1. Y6NbS12 in R-3: DFT (r2SCAN) calculated density 3.764 g/cm³, average distance from each atom to its closest neighbor 2.591 Å, a 11.74 Å, length of lattice vector c 11.21 Å, average first-shell bond length around the S site 2.694 Å
2. BaInSb in P3m1: DFT (r2SCAN) (remark: doubtful) CBM effective mass 0.32 mₑ
3. Cu4Hg2SiGeS8 in Pm, [100] axis strained uniaxially by +1%: DFT (PBEsol) lowest zone-centre optic mode frequency (negative when imaginary) 33.71 cm^-1
4. ordered InAs0.25Sb0.75 in Pmm2: OFR2 average volume per atom 33 Å^3/atom
5. LiAg3 in Pm-3m: DFT (PBEsol) (remark: doubtful) density of states within about 0.2 eV of the Fermi energy 0.334 states/eV per atom, average v_F 9.343 10⁵ m/s
6. Rh5Ni in P4/mmm, under 4 GPa pressure: MACE-MPA-0 (machine-learned potential) lowest zone-centre optic mode frequency (negative when imaginary) 97.69 cm^-1
7. Cu2In in C2/c, (010) in-plane biaxial strain of +2.4%, no out-of-plane cell relaxation: DFT (r2SCAN) lowest zone-centre optic mode frequency (negative when imaginary) 34.91 cm^-1
8. SrCaPt2Ga in C2: HISS calculated band gap 0.0 eV
9. IrF3 in R-3c: PET-OMAD-S (machine-learned potential) stiffness matrix element C44 48.99 GPa, Poisson's ratio from the Hill-averaged bulk and shear moduli 0.304, polycrystalline longitudinal elastic wave velocity v_l 3.369 km s⁻¹, aggregate shear-wave velocity V_S 1.786 km s⁻¹, Debye temperature from elastic constants 259.1 K
10. CaLaLiS3 in C2/m: DFT (r2SCAN) lowest zone-centre optic mode frequency (negative when imaginary) 64.79 cm^-1, average ε_∞ 5.162, direction-averaged n(0) 2.272
11. CdZn2STe2 in I-4m2, [001] axis strained uniaxially by -3%: vdW-DF-C09 average volume per atom 26 Å^3/atom
12. Pd3Au in I4/mmm, (100) biaxial strain, ε = -2.25%: r2SCAN+D3(BJ) density of states within about 0.2 eV of the Fermi energy 1.389 states/eV per atom, average v_F 2.552 10⁵ m/s, ΔE vs. the undeformed cell 5.195 meV atom⁻¹, avg. in-plane stress (+ = tension) -2.774 GPa
13. Ag2InSnSb2 in R3m: DFT (PBEsol) calculated density 7.676 g/cm³, average distance from each atom to its closest neighbor 2.845 Å, a 4.856 Å, length of lattice vector c 22.01 Å, avg. NN distance at the Ag site (8 neighbors) 2.904 Å
14. NbV3Ni8 in Immm: DFT (PBEsol) average volume per atom 12 Å^3/atom
15. HfZr2S2Se4 in P3m1, under 6 GPa pressure: r2SCAN+D3(BJ) ΔV/V_0 -11.35 %
16. NaInSnO4 in I-4: DFT (r2SCAN) formation enthalpy -1.6 eV/atom
17. TiSnTaSe6 in P3m1: DFT-LDA (remark: doubtful: it includes the strain energy of another functional's geometry) formation enthalpy -0.7 eV/atom
18. MoPd2Ir in Cmcm: DFT (PBEsol) polycrystalline longitudinal elastic wave velocity v_l 5.327 km s⁻¹, aggregate shear-wave velocity V_S 2.649 km s⁻¹, Debye temperature from elastic constants 363.2 K
19. Ca2MgAsClI2 in Pm: DFT-LDA (remark: doubtful) direction-averaged hole mass m_h (harmonic mean) 0.965 mₑ
20. V2Mo in Fmmm: DFT (PBEsol) Poisson's ratio from the Hill-averaged bulk and shear moduli 0.352, polycrystalline longitudinal elastic wave velocity v_l 6.362 km s⁻¹, aggregate shear-wave velocity V_S 3.042 km s⁻¹, Debye temperature from elastic constants 425.3 K
21. ZrRu4Si3 in P4/mmm, using the ZrRu4Al3 cell parameters: DFT (r2SCAN) calculated band gap 0.0 eV
22. YTiBr6 in R3: r2SCAN+D3(BJ) (remark: doubtful: the run may have ended in a false, metastable or unconverged electronic or spin state) calculated band gap 0.0 eV
23. Na2InGaSe4 in I-4, under 1 GPa pressure: hybrid DFT (HSE06) ΔV/V_0 -3.658 %
24. TiW in Fd-3m, using the VW cell parameters: r2SCAN+SOC calculated band gap 0.0 eV